Calculated properties

According to vdW-DF3-opt2, KSr(NH)(NH<sub>2</sub>) (space group #11) has a magnetization M of 0.00 μ_B/atom.
At the r2SCAN+rVV10 level, Cu2HgSnTe3Se (space group Cm) shows a shear modulus of elasticity of 20 GPa and an elastic modulus of 54 GPa.
At the r²SCAN level, LaYAl<sub>2</sub>O<sub>6</sub> (space group #57) shows a crystallographic density D<sub>x</sub> of 5.93 g cm⁻³, an energy relative to the most stable decomposition products of 24 meV per atom and a cohesive energy (E<sub>coh</sub>) of 6.83 eV per atom.
At the optB88-vdW level, SrCaCuO2I2 (space group P4nc) shows a crystallographic density D<sub>x</sub> of 4.79 g cm⁻³, an energy relative to the most stable decomposition products of 37 meV per atom and a DOS(E<sub>F</sub>) of 0.16 per eV per atom.
According to r²SCAN, Hf<sub>5</sub>ZrN<sub>5</sub> (space group #12) has an enthalpy of formation of -1.75 eV per atom.
According to r²SCAN, a (10-1)-oriented Y<sub>4</sub>NiS<sub>3</sub> surface (space group #13) (spin-unpolarized) has a workfunction of 2.85 eV.
At the r²SCAN level, ScAu2Al (space group P63/mmc) shows an enthalpy of formation of -0.76 eV per atom.
According to r²SCAN, LaCu<sub>15</sub>CdZn<sub>8</sub>Ge<sub>7</sub>S<sub>32</sub> (space group #81) has a magnetization M of 0.00 μ_B/atom.
According to r²SCAN, W<sub>2</sub>Pb (space group #139) has a crystallographic density D<sub>x</sub> of 15.50 g cm⁻³, a cohesive energy (E<sub>coh</sub>) of 5.87 eV per atom and a DOS(E<sub>F</sub>) of 0.444 per eV per atom.
At the r2SCAN+rVV10 level, a (110)-oriented PbSn<sub>3</sub>Te<sub>4</sub> surface (space group #221) shows an E<sub>surf</sub> of 0.40 J/m².
At the r²SCAN level, Bi<sub>2</sub>Sn<sub>2</sub>O<sub>7</sub> (space group #92) shows a crystallographic density D<sub>x</sub> of 8.37 g cm⁻³ and a cohesive energy (E<sub>coh</sub>) of 4.44 eV per atom.
At the r2SCAN+rVV10 level, MgGa<sub>2</sub>Sb<sub>2</sub>Te (space group #44) shows a magnetization M of 0.00 μ_B/atom.
According to r2SCAN+rVV10, Sc<sub>32</sub>RuBi<sub>15</sub>Sb<sub>16</sub> (space group #221) has a K<sub>0</sub> of 70 GPa.
According to r²SCAN, LaPtAl (space group Pnma) has an average energy of a set of vacancies of 1.35 eV.
According to r2SCANh, Fe<sub>4</sub>Sb<sub>2</sub>O<sub>9</sub> (space group #55) has an enthalpy of formation of -1.68 eV per atom.
According to r²SCAN, ordered In<sub>0.5</sub>Ga<sub>0.5</sub>As (space group #26) has a crystallographic density D<sub>x</sub> of 5.44 g cm⁻³, an energy relative to the most stable decomposition products of 25 meV per atom and a cohesive energy (E<sub>coh</sub>) of 3.14 eV per atom.